DFT results

[TASK] ZnWS4 (space group C2/c, monoclinic) (remark: doubtful: the gap is so narrow that the bands may be inverted): electron band mass = 0.24 m0